DFT results

GGA-PBEsol predicts that barium copper gold phosphide (BaCuAuP4) (Fdd2) has an alloy formation enthalpy from the Fddd parent compounds BaAu2P4 and BaCu2P4 of -1.437 meV/atom.
PBEsol+U predicts that barium copper gold phosphide (Ba2CuAu3P8) (C2) (remark: doubtful: it includes the strain energy of another functional's geometry) has an alloy formation enthalpy from the Fddd parent compounds BaAu2P4 and BaCu2P4 of 0.874 meV/atom.